Computed values

amorphous In-Ga-Zn oxide (In:Ga:Zn = 4:2:3), nearest metal to an H on metal at an O vacancy holding one H (charge -1; with two electrons trapped on metals) by r²SCAN ΔSCF (remark: not checked against measurements; a learned potential made the glass; most sites may ionize in a larger cell; some sites include a lasting rearrangement of the glass; most sites are probably less stable than at charge +1) => 1-sigma scatter of the In 3d core-electron binding energy shift (ΔCEBE) across 6 sites where the atom concerned is indium 0.28 eV
the reaction CH2CCH2* → CH2CCH* + H* on Al-terminated NiAl(100) by rev-vdW-DF2 (remark: this method missed its lab check) => E_a from the adsorbed reactant 1.01 eV, saddle-point energy with respect to the gaseous reactant -1.81 eV
the reaction HCOOH* → CHOH* + O* on Rh(111) precovered with 1.3 (Cp) per nm², 1.57 nm² cell by r²SCAN+rVV10//rev-vdW-DF2 (remark: the same calculation in rev-vdW-DF2 missed its lab check on clean surfaces' barriers; the slab's lower magnetic state isn't used) => E_a from the adsorbed reactant 0.94 eV, reverse activation energy relative to the separately adsorbed products 0.87 eV
bond scission in adsorbed HfHNCl yielding HfHCl* + N* on the Hf/N termination of HfN(100) by RPBE//rev-vdW-DF2 => E_a from the adsorbed reactant 3.13 eV
amorphous In-Ga-Zn-O (In:Ga:Zn = 1:4:1), O atom (bonded to 3 Ga; 2.72 Å from the defect) at interstitial H (charge -1; as H on metal; nearest metals Zn at 1.6 Å, Ga at 1.8 Å, Ga at 2.4 Å, Ga at 2.8 Å and Ga at 2.9 Å) by LAK on r²SCAN geometries (remark: such values missed their lab check; a learned potential made the glass; usually not the lowest form at this charge; includes a lasting rearrangement of the glass) => ¹⁷O QCC (C_Q) 4.68 MHz
Ru(0001) covered by a quarter monolayer of hcp-hollow O in a (2×2) structure, band of the C-H stretch of CH bonded to two C and Ru (8 modes per cell) at the reacting site after the step RuCp2 → C10H9Ru* + H* (RuCp2 dissociates at a C-H bond of a ring), in-plane cell area of 1.0 nm² by r²SCAN+rVV10 (remark: such values missed their lab check in r2SCAN+rVV10; the product may have lower forms) => lowest harmonic frequency in the band 3184 1/cm, ω_harm (highest mode of the band) 3233 1/cm
SiO2/4H-SiC(11-20) interface, C atom (bonded to 4 Si at 1.85 to 1.94 Å; 2.9 Å from the defect's centre; 0.7 Å into the 4H-SiC from the interface) at an O vacancy (charge 0; 2.2 Å into the amorphous SiO2 from the interface) in a stack by HSE06 ΔSCF (remark: atoms' shifts narrowly missed their lab check; one small model of the interface) => C 1s BE shift (reference: mean peak position inside defect-free 4H-SiC) 0.14 eV
gas-phase abstraction Rh(EtCp)(chd) + OH → Rh(cyclo[C(CHCH3)CHCHCHCH])(chd) + H2O, chd: 1,3-cyclohexadiene by ωB97M-V//ωB97X-D3(BJ) (remark: this method missed its lab check on transition metals' reaction enthalpies) => ΔH_rxn at 298 K -115.9 kJ mol⁻¹, Gibbs free energy change for the reaction at 100 °C and 1 bar -125.1 kJ mol⁻¹, Gibbs free energy change for the reaction at 200 °C and 1 bar -127.5 kJ mol⁻¹, Gibbs free energy change for the reaction at 300 °C and 1 bar -129.8 kJ mol⁻¹, Gibbs free energy change for the reaction at 400 °C and 1 bar -132.1 kJ mol⁻¹
gaseous ZnMe(dmae), name: (2-dimethylaminoethoxo)(methyl)zinc by binary-encounter-Bethe (BEB) theory on G0W0 levels//ωB97X-D3(BJ) (remark: not checked against measurements) => k_ion (Maxwellian electrons, k_BT = 2 eV) 5.3e-16 m³/s, k_ion (Maxwellian electrons, k_BT = 3 eV) 4e-15 m³/s, k_ion (Maxwellian electrons, k_BT = 5 eV) 2.6e-14 m³/s, k_ion (Maxwellian electrons, k_BT = 10 eV) 1.4e-13 m³/s
gaseous Ta(NtBu)(OH), name: (tert-butylimido)(hydroxo)tantalum by binary-encounter-Bethe (BEB) theory on G0W0 levels//ωB97X-D3(BJ) (remark: not checked against measurements; spin-contaminated) => electron-impact TICS at 50 eV 21.3 Å², electron-impact TICS at 70 eV 22.2 Å², electron-impact TICS at 100 eV 21.4 Å², electron-impact TICS at 200 eV 16.8 Å², electron-impact TICS at 500 eV 9.83 Å², electron-impact TICS at 1000 eV 5.95 Å²
V_Ge near the SiO2/Ge(001) interface, 4.9 Å inside the Ge as measured from interface 1, site with 4 bonds to Ge, E_F = 0 (VBM of Ge), relative to elemental Ge by HSE06 (remark: one site in one model; not converged with the cell's size; not checked against measurements) => formation energy, charge state +1 3.43 eV, formation energy, charge state 0 3.09 eV, formation energy, charge state -1 3.14 eV, formation energy, charge state -2 3.42 eV, formation energy, charge state -3 4.12 eV
CH2NH2* → CH2NH* + H* on Al/Cu-terminated η2-CuAl(001) (axes b < c < a) by rev-vdW-DF2 (remark: not checked against measurements) => reaction energy E_rxn, non-interacting separate adsorbates 0.21 eV
(001)-oriented monoclinic HfO2 on amorphous SiO2, O atom (bonded to 1 H at 0.96 Å and 2 Hf at 2.12 to 2.16 Å; bonded to the added H; 0.2 Å into the monoclinic HfO2 from the interface) at an O vacancy with added 2 H (charge +4; 0.1 Å into the amorphous SiO2 from the interface) in a stack by PBEsol ΔSCF on HSE06 geometries (remark: atoms' shifts narrowly missed their lab check; one small model of the interface; the passivant doesn't stay bonded at the defect) => O 1s BE shift vs. the mean BE inside defect-free m-HfO2 3.05 eV, initial-state component of the O 1s CLS vs. the mean line in the interior of pristine m-HfO2 2.03 eV, final-state component of the O 1s CLS vs. the mean line in the interior of pristine m-HfO2 1.02 eV
clean monoclinic ZrO2(-111) surface, Co atom (in C12H10Co2O6; bonded to 4 C and Co, and to O of the surface) of reacted dicobalt hexacarbonyl tert-butylacetylene (rearranged), surface concentration Γ = 0.75 nm⁻² by r²SCAN+rVV10 (remark: other products may be lower) => Co-C bond length (min) 1.74 Å, length of the longest cobalt–carbon bond 1.99 Å, bond distance R(Co–Co) 2.46 Å, adsorbate–surface Co–O bond length 1.95 Å, Δz above the uppermost heavy atom of the adsorbate-free surface 1.8 Å
interstitial Sc in amorphous Si2N2O, q = +3, E_F = E_g/2 above the VBM, average of the lowest-energy sites of all cells by HSE06 on r²SCAN geometries (remark: not checked against measurements; a learned potential made the glass; the guest binds to a flaw of the glass in some cells) => incorporation energy relative to an isolated Sc atom -3.39 eV
the reaction Ir(EtCp)(cod)* → Ir(EtCp)* + cod* on Ir(111) precovered with 5.6 NH per nm², 1.61 nm² cell, cod: 1,5-cyclooctadiene by rev-vdW-DF2 (remark: this method missed its lab check on clean surfaces' barriers; the layer has a lower arrangement that the search missed; the search may have missed a lower arrangement of the layer; the path may rise further; only an estimate, as no saddle converged; DFT didn't follow the whole path) => E_a from the adsorbed reactant 2.38 eV, saddle-point energy with respect to the gaseous reactant 1.25 eV
(0001)-oriented wurtzite-phase ZnO, surface-hydroxylated to 5.6 bridging OH groups/nm², surface O atom (bonded to Zn, and to Ga of the adsorbate; accepting an H bond from O; 0.6 Å above the adsorbate-free surface's top heavy atom) beside the adsorbed product of the step O-Ga(NMe2)2* + H2O → O-Ga(NMe2)(OH)* + HNMe2 (earlier: Ga(NMe2)3 monomer binds at O-H and loses NMe2 as HNMe2), surface concentration Γ = 0.92 nm⁻² by r²SCAN+rVV10 (remark: the slab has an unscreened polarization field; the product may have lower forms) => O–Zn bond length 1.90 Å, O–Ga(ads) bond length 1.78 Å, H···A hydrogen-bond length (accepted from O) 1.90 Å
reaction Ru(Cp)* → Ru* + (Cp)* on Al/Ru-terminated RuAl(110) by RPBE//rev-vdW-DF2 (remark: a much lower path may exist; DFT didn't follow the whole path) => E_a from the adsorbed reactant 2.00 eV
bare cubic TaN(100), distorted, surface Ta atom (bonded to 5 N, and to Cl of the adsorbate; 0.7 Å below the adsorbate-free surface's top heavy atom; one of 2 alike) beside intact adsorbed MoOCl4, coverage 0.65 per nm² by r²SCAN on r²SCAN+rVV10 geometries (remark: the thin slab distorts; the surface is metastable, as it has a lower form; partly dissociated, with a bond stretched by over 18%; at best metastable, as a reacted form is lower) => Bader effective charge of tantalum in the ground state 1.99 e, Bader charge on Ta in the core-hole state, including the charge of the hole 1.49 e
In3AlAs4 in P-43m, no. 215, interstitial Pt atom (Pt_i), ordered phase of the alloy by r²SCAN+rVV10 with HSE06 band edges (remark: a lower state may be missing) => most positive stable charge state 1 e, lowest thermodynamically stable charge state 0.00 e
diamond (carbon), S-S pair (S_C–S_C), charge 0, atom: S with 1 S at 1.63 Å and 3 C at 1.72 Å, part of the defect by HSE06 ΔSCF on r²SCAN geometries (remark: such values missed their lab check, which had only other elements; one k-point can split like atoms by about 0.3 eV) => S 2p BE shift referenced to the sulfur-on-carbon defect with charge +2 -5.44 eV
indium phosphide, Mg-vacancy pair (Mg_In–V_P), charge +1, spin 1/2, about C3v symmetry, nucleus: In with 4 P at 2.55 to 2.59 Å, 4.03 Å from the atom with the most spin, mean of 3 alike by r²SCAN on HSE06 geometries (remark: this charge is never the stable one) => site spin magnetisation (Voronoi-cell integration) 0.006 electrons
one Br atom on free-standing graphene with a single C vacancy whose 3 rim atoms are replaced by N by transition-state theory on HSE06-D3(BJ) on r²SCAN+rVV10 geometries (remark: not checked against measurements; bonds of the sheet break open; the atom probably desorbs more easily than it passes; rough, by a factor of ten or more; no tunnelling) => log_10[k(25 °C)/s⁻¹] for crossing the sheet-penetration barrier from the site where it lands -99.7, log_10[k(400 °C)/s⁻¹] for crossing the sheet-penetration barrier from the site where it lands -37.8
structurally amorphous Co50Ta50, melt-quench structure, spins initialised parallel by LDA on PBEsol geometries (remark: a learned potential made the glass) => average absolute local moment 0.00 μ_B, largest magnitude of a site magnetic moment 0.12 μ_B
Ga-Zn-O in the amorphous phase (Ga:Zn at. ratio 5:1), O atom (bonded to 2 Ga and 1 Zn at 1.78 to 2.32 Å), quenched, defect-free, sample ID 5 by LAK on r²SCAN geometries (remark: such values missed their lab check; a learned potential made the glass) => ¹⁷O QCC (C_Q) 4.95 MHz
gaseous AsMe2(NEtMe), name: (ethylmethylamino)dimethylarsine by binary-encounter-Bethe (BEB) theory on Hartree-Fock orbitals with an ωB97M-V threshold (remark: this method missed its lab check) => total electron-impact ionization cross section at the peak 20.3 Å²
non-crystalline SiOₓ of composition x = 1.75 (Si40O70 cell), reaction Si-Si + HBr → Si-Br + H-Si of one molecule with one Si-Si bond, at one 2.37 Å bond picked for a low transition state, with the attacked Si bonded to 3 O and 1 Si, and the leaving Si to 3 O and 1 Si at angles of 107°, 110° and 112° to the bond, in the product by r²SCAN+rVV10 (remark: the glass is a bond-switching model) => net Bader charge of the silicon atom under attack 3.14 e, AIM charge on the departing silicon atom 3.13 e, atoms-in-molecules (AIM) net charge of the molecule's bromine -0.69 e, Bader effective charge of the H atom that undergoes transfer -0.68 e
a free-standing (0001) film of 7 cation layers cut from wurtzite (P63mc) GaN, 2×2 cell, with 3 × (OH⁻ added on the positive face and H⁺ added on the negative face), doped with 1 Al for Ga per 35 Å² cell, dopants in the middle layers by r²SCAN+rVV10 (remark: not checked against measurements) => mean Al ECoN 4.0, average Al–ligand distance in the first coordination shell 1.897 Å, average atoms-in-molecules (AIM) charge on aluminum 2.42 e, avg. bond-vector change (far from dopants) 0.00 Å
luzonite-type Ga3AlAs4, interstitial P atom (P_i), ordered phase of the alloy, optimal growth conditions for incorporation, P chemical potential -0.24 eV relative to its elemental reference by r²SCAN with HSE06 band edges (remark: a lower state may be missing; not checked against measurements) => E_f(q = +2, E_F = E_VBM) 3.41 eV, E_f(q = +1, E_F = E_VBM) 2.78 eV, E_f(q = -1, E_F = E_VBM) 4.49 eV
a-SiO2 with 1.4 free OH/nm², one impact of a neutral 25 eV Kr atom, incident along the normal, aimed at a point 0.1 Å from the highest Si atom, on a line that passes 1.28 Å from O at the top and 1.96 Å from H 0.1 Å above the top, slab at 0 K by r²SCAN (remark: not checked against measurements; one trajectory, not a mean; a learned potential made the glass) => energy of the relaxed post-impact slab and all outgoing species at rest, relative to the initial slab plus the isolated projectile 3.68 eV
otherwise H-covered Si(001)-2×1, band of the rock of GeH3 bonded to Si (mixed with the motion of the slab's own bonds; 2 modes per cell) at the reacting site after the step Ge2H6(g) → GeH3* + GeH3* (at the two atoms of one dimer (bare Si and bare Sn)), 2.4 nm² cell by rev-vdW-DF2 (remark: the product may have lower forms) => intensity-weighted average harmonic wavenumber 455 1/cm
amorphous In-Ga-Zn-O (In:Ga:Zn = 3:1:1), O atom (bonded to 3 In and 1 Zn; 3.13 Å from the defect) at an O vacancy with one H 2.7 Å away (charge -1; as H on metal; the missing O was bonded to 2 In and 1 Ga; the metals nearest to the vacant site are In at 1.5 Å, Ga at 1.7 Å, In at 2.9 Å, Zn at 3.2 Å and In at 3.3 Å) by HSE06 on r²SCAN geometries (remark: such values missed their lab check; a learned potential made the glass; metals trap two of the electrons, and in HSE06 such forms are almost never as stable as charge +1; includes a lasting rearrangement of the glass) => ¹⁷O QCC (C_Q) 2.65 MHz